Calculated properties

At the DD-PBE0 level, amorphous InGaZnO$_4$ with an O vacancy, quenched at a rate of 270 K/ps (averaged across samples) (remark: a learned potential made the glass; not checked against measurements) shows a long-range migration enthalpy E$_m$ from the ground-state site, q = +2 of 1.49 eV.